{"compound": "AuAlOSe", "space_group": "Pmm2", "method": "PBE+D3(BJ)", "⟨v_F⟩ [10⁵ m/s]": 5.586}
{"compound": "PtCu3", "space_group": "Pm-3m", "method": "DFT (PBE)", "remark": "doubtful", "⟨v_F⟩ [10⁵ m/s]": 5.985}
{"compound": "L10 NiCu", "method": "DFT (PBE)", "⟨v_F⟩ [10⁵ m/s]": 2.785, "isotropic shear modulus μ (Hill approximation) [GPa]": 62.23, "polycrystalline Young's modulus (Hill) [GPa]": 166.2, "C11 [GPa]": 271.4, "C12 [GPa]": 89.81, "C13 [GPa]": 144.5, "lab value": "Cu0.5Ni0.5 (alloy, Fm-3m): Young's modulus = 200 GPa (film, homogeneous annealed foil, (111) texture, in-plane, microtensile test)"}
{"compound": "PdAu₂Cu", "space_group": "P3m1", "system": "under 8 GPa", "method": "r2SCAN meta-GGA", "remark": "doubtful", "⟨v_F⟩ [10⁵ m/s]": 8.475}
{"compound": "AgCu₂Sn", "space_group": "Fm3̄m", "system": "under biaxial strain of +4.5% in the (111) plane", "method": "r2SCAN+rVV10", "remark": "doubtful", "⟨v_F⟩ [10⁵ m/s]": 11.28}
{"compound": "Fe₂PdNi", "space_group": "P4/mmm", "system": "ε_biax = +3% in the (001) plane, all other strains zero", "method": "DFT (PBEsol)", "remark": "doubtful", "⟨v_F⟩ [10⁵ m/s]": 4.425}
{"compound": "Ga₂NSb", "space_group": "P3m1", "method": "LDA (VWN)", "⟨v_F⟩ [10⁵ m/s]": 4.900}
{"compound": "InS", "space_group": "P63mc", "method": "r2SCAN meta-GGA", "⟨v_F⟩ [10⁵ m/s]": 4.125, "total energy with respect to the I4/mcm structure [meV atom⁻¹]": 182.4}